Simulation summary

crystal	space group	method	remark	net moment [μB/atom]
CeCu4Al2	Pnma	r2SCAN	the magnetic order is undecided	0.14
GdI3	C2/m	r2SCAN+rVV10	-	0.00
GaCo₆Fe₅	Immm, #71	r2SCAN	-	2.07
WLi₃O₄	P2/c, #13	r2SCAN	the magnetic order is undecided	0.00
Ga₁₅RuSi₈Te₈	C2, #5	r2SCAN+rVV10	the magnetic order is undecided	0.03
ZrHf₄N₄	I4/m, #87	r2SCAN	-	0.00
Cs3GaSe3	P21/c	r2SCAN	-	0.00
AlGa₂AsTe₃	Cm, #8	r2SCAN	-	0.00
half-Heusler BiMgLi	F4̄3m, #216	r2SCAN	-	0.00
HfUN₂	I4₁/amd, #141	r2SCAN	the magnetic order is undecided	0.44
Ni₂Te₄I	C2, #5	r2SCAN+rVV10	the magnetic order is undecided	0.14
ReGa₁₆Bi₇S₃₂	I4, #79	r2SCAN	the magnetic order is undecided	0.04
Hf2Al	I4/mcm	PBEsol	-	0.00
RhHg₇Cu₁₆Si₈Te₂₄S₈	Cm, #8	r2SCAN+rVV10	-	0.00
In₃Zr₁₀Sb₃	P6̄2m, #189	r2SCAN	-	0.00
CdCa₂Se₃	Cc, #9	r2SCAN+rVV10	-	0.00
V₃TaC₂	Imma, #74	r2SCAN+rVV10	-	0.00
AlGeTe₃	P3̄1m, #162	r2SCAN	-	0.00
MoV₃O₆	R3, #146	r2SCAN+U+rVV10	-	0.00
W₈MgBa₇O₃₂	P1, #1	B3LYP	-	0.00
Nb₄Tl₄O₁₃	Pmma, #51	r2SCAN+rVV10	-	0.00
Ru₂ZrHfH₆	Amm2, #38	r2SCAN	-	0.00
OsNi₂₃Co₈	P4/mmm, #123	r2SCAN	-	1.03
Sc₂PCl₂	P3̄m1, #164	r2SCAN+rVV10	-	0.00